Calculated properties

Ti2Ge3Si (Pmma), partner: MgO(001), face: (0 1 0) by r²SCAN+rVV10 => work of adhesion to MgO(001) by r2SCAN+rVV10 0.77 J/m², wetting ratio with MgO(001) by r2SCAN+rVV10 0.19
Ti5NbC3 (C2/m) by r²SCAN+rVV10 => work of adhesion to MgO(001) by r2SCAN+rVV10 1.84 J/m², wetting ratio with MgO(001) by r2SCAN+rVV10 0.31
NaCaSi2 (Cmcm) by r²SCAN+rVV10 => work of adhesion to MgO(001) by r2SCAN+rVV10 0.32 J/m², energy of the interface with MgO(001) by r2SCAN+rVV10 1.37 J/m², wetting ratio with MgO(001) by r2SCAN+rVV10 0.37
Co3Ni (P63/mmc) by r²SCAN+rVV10 => work of adhesion to MgO(001) by r2SCAN+rVV10 1.99 J/m², wetting ratio with MgO(001) by r2SCAN+rVV10 0.33
Co3Ir2 (C2/m) by r²SCAN+rVV10 => work of adhesion to MgO(001) by r2SCAN+rVV10 1.29 J/m², energy of the interface with MgO(001) by r2SCAN+rVV10 2.51 J/m², wetting ratio with MgO(001) by r2SCAN+rVV10 0.25
LaAlGe (I4_1md) by r²SCAN+rVV10 => work of adhesion to MgO(001) by r2SCAN+rVV10 1.17 J/m²
C54 TiGe2 by r²SCAN+rVV10 => work of adhesion to MgO(001) by r2SCAN+rVV10 1.07 J/m²
Sc3SbTe2 (Immm) by r²SCAN+rVV10 => work of adhesion to MgO(001) by r2SCAN+rVV10 0.59 J/m², energy of the interface with MgO(001) by r2SCAN+rVV10 1.24 J/m², wetting ratio with MgO(001) by r2SCAN+rVV10 0.52
L12 Cu3Al (Pm-3m) by r²SCAN+rVV10 => work of adhesion to MgO(001) by r2SCAN+rVV10 0.81 J/m², wetting ratio with MgO(001) by r2SCAN+rVV10 0.21
VZn2 (I4/mmm) by r²SCAN+rVV10 => work of adhesion to MgO(001) by r2SCAN+rVV10 0.58 J/m², energy of the interface with MgO(001) by r2SCAN+rVV10 2.26 J/m², wetting ratio with MgO(001) by r2SCAN+rVV10 0.18
Ti6Ge5 (Ibam) by r²SCAN+rVV10 => work of adhesion to MgO(001) by r2SCAN+rVV10 0.80 J/m², wetting ratio with MgO(001) by r2SCAN+rVV10 0.21
Y2Si (I4/mmm) by r²SCAN+rVV10 => work of adhesion to MgO(001) by r2SCAN+rVV10 0.80 J/m²
ZrTe3 (P2_1/m) by r²SCAN+rVV10 => work of adhesion to MgO(001) by r2SCAN+rVV10 0.37 J/m², energy of the interface with MgO(001) by r2SCAN+rVV10 1.09 J/m²
Th3Ge2 (P4/mbm) by r²SCAN+rVV10 => work of adhesion to MgO(001) by r2SCAN+rVV10 0.80 J/m²
Th2Ge (I4/mcm) by r²SCAN+rVV10 => work of adhesion to MgO(001) by r2SCAN+rVV10 0.98 J/m², energy of the interface with MgO(001) by r2SCAN+rVV10 1.99 J/m², wetting ratio with MgO(001) by r2SCAN+rVV10 0.29
YRh2Si2 (I4/mmm), partner: MgO(001) by r²SCAN+rVV10 => work of adhesion to MgO(001) by r2SCAN+rVV10 1.18 J/m²
Sc3Te4 (R3m) by r²SCAN+rVV10 => work of adhesion to MgO(001) by r2SCAN+rVV10 0.32 J/m²
La2GeAs (Cmcm) by r²SCAN+rVV10 => work of adhesion to MgO(001) by r2SCAN+rVV10 0.63 J/m²
YCu2Si2 (I4/mmm) by r²SCAN+rVV10 => work of adhesion to MgO(001) by r2SCAN+rVV10 0.79 J/m²
Sc5GaTe4 (I4/m) by r²SCAN+rVV10 => work of adhesion to MgO(001) by r2SCAN+rVV10 0.70 J/m², energy of the interface with MgO(001) by r2SCAN+rVV10 1.19 J/m², wetting ratio with MgO(001) by r2SCAN+rVV10 0.56
L10 PdAg by r²SCAN+rVV10 => work of adhesion to MgO(001) by r2SCAN+rVV10 1.55 J/m²
TaSiAs (P4/nmm) by r²SCAN+rVV10 => work of adhesion to MgO(001) by r2SCAN+rVV10 0.44 J/m²
ZrNbGa6 (P4/mmm), partner: MgO(001), face: (1 1 1) by r²SCAN+rVV10 => work of adhesion to MgO(001) by r2SCAN+rVV10 0.85 J/m², wetting ratio with MgO(001) by r2SCAN+rVV10 0.25
fcc Hf by r²SCAN+rVV10 => work of adhesion to MgO(001) by r2SCAN+rVV10 2.09 J/m²